[PET-OMat-S (machine-learned potential)] In2Pb (Fd-3m) (remark: without LO-TO splitting): maximum zone-center phonon frequency (no LO-TO splitting) = 166 cm⁻¹